Q: What does DFT (r2SCAN) give for the (103) surface of La4Sn2O (space group I4/mmm) (ending in La over La and Sn and, on the other side, ending in La over Sn)?
A: The average surface energy of the two slab faces is 0.86 J/m^2 and the average tensile surface stress (τ_11 + τ_22)/2 is 0.6 N/m.

Q: What does DFT (r2SCAN) give for the Ir3Se8 (10-11) surface (space group R-3, rhombohedral) (top layer 2 Se, then Ir)?
A: The work function Φ is 5.4 eV.

Q: What does DFT (r2SCAN) give for the (10-11) surface of TiP (space group P63/mmc) (ending in P over Ti and P)?
A: The work function Φ is 4.4 eV.

Q: What does r2SCAN with HSE06 band edges give for Zn_{Se} in ordered Mg0.25Zn0.75Se (space group P-43m, cubic) (in the growth regime where the defect forms most readily)?
A: The formation energy at the VBM for charge state +2 is -0.13 eV, the formation energy at the VBM for charge state +1 is 1.32 eV, the formation energy at the VBM for charge state 0 is 2.99 eV, the formation energy at the VBM for charge state -1 is 5.28 eV and the formation energy at the VBM for charge state -2 is 8.20 eV.

Q: What does DFT (r2SCAN) give for the La2NiIrO6 (11-3) surface (space group P21/c, monoclinic) (top layer O, then 3 O)?
A: The shift of the outer O atoms toward the vacuum, relative to the slab midplane is -0.38 angstrom.

Q: What does hybrid DFT (HSE06) give for the ordered Mg0.25Cd0.75Se (110) surface (space group P-43m, cubic) (top layer Cd2Se2, then MgCdSe2, from the bulk band edges)?
A: The ionisation energy is 6.5 eV.

Task: estimate the DFT (r2SCAN) result for the (001) surface of SrRhGeN (space group P4/nmm) (ending in SrN over Ge).
Answer: work function Φ 2.2 eV

Q: What does DFT (r2SCAN) give for ordered CdSiAs0.5P1.5 (space group C2, monoclinic)?
A: The theoretical lowest direct bandgap is 1.53 eV.